| Compound | Case | Theory | Remark | Result |
|---|---|---|---|---|
| zinc substituting for silicon near the interface of amorphous SiO₂ on amorphous InGaZnO₄ | within a-SiO₂, 5.3 Å beyond interface 1, first shell of 4 O | HSE06 | one site in one model; involves a charge at which the stack's own anions bond to each other; this method missed its lab check | 0/-2 CTL referenced to the VBM of amorphous InGaZnO₄ 2.53 eV; trap depth below the conduction band of amorphous InGaZnO₄, 0/-2 transition 0.10 eV; 0/-2 CTL referenced to the VBM of amorphous SiO₂ 3.25 eV; trap depth below the conduction band of amorphous SiO₂, 0/-2 transition 4.22 eV |
| a Ga vacancy near the interface of amorphous Al2O3 on amorphous InGaZnO4 | 2.2 Å into the amorphous InGaZnO4 from interface 1 | r2SCAN | one site in one model; the glass itself may hold the carrier; includes a wider rearrangement of the stack; an unsure charge correction; the same calculation in HSE06 missed its lab check | +1/-1 CTL referenced to the VBM of amorphous InGaZnO₄ 0.66 eV; 0/-1 CTL referenced to the VBM of amorphous InGaZnO₄ 0.58 eV |
| Sn_Ga with added H near the a-HfO₂/a-InGaZnO₄ interface | 1.2 Å into the a-InGaZnO₄ from interface 1 | r2SCAN | one site in one model; one charge is only metastable; the glass itself may hold the carrier; includes a wider rearrangement of the stack; an unsure charge correction; the same calculation in HSE06 missed its lab check | +2/0 CTL referenced to the VBM of amorphous InGaZnO₄ 2.47 eV |